- Cd2Mg2SeTe3 (R3m), In_Cd (next to 4 Te), 1 in 8: r2SCAN lattice constant a 4.549 Å, lattice constant c 44.34 Å, mean distance from the doped site to its 4 nearest neighbours 2.902 Å, change in volume per atom 1.116 %
- Co7Fe (11-20) surface (P-6m2), 3.7 Å film: HISS spin polarisation near the Fermi level 64.05 %, largest spin moment on one atom 3.319 μB
- sanguite (CuKCl3) (P21/c), (010) surface plane, 13.7 Å film: PBEsol+D3(BJ) (remark: not the ground state) largest spin moment on one atom 0.000 μB
- PtFe3 (0001) surface (P63/mmc), 6.4 Å film: PBEsol+DMFT computed band gap 0.00 eV